{"formula": "OH-terminated m-HfO2(-111) (terminal OH: 2.3 nm⁻², bridging OH: 2.3 nm⁻²)", "case": "surface Hf atom (bonded to 6 O, and to O of the adsorbate; 2.0 Å below the adsorbate-free surface's top heavy atom) beside intact adsorbed acetone, coverage 0.76 per nm²", "xc": "r²SCAN on r²SCAN+rVV10 geometries", "remark": "a bond of the surface opens", "ground-state QTAIM charge of Hf [e]": 2.65, "Hf Bader charge (core-hole state, incl. hole charge) [e]": 2.80}